DFT results

crystal	symmetry	functional	calculated minimum direct band gap [eV]
Bi2S2Se	Immm	hybrid DFT (HSE06)	1.452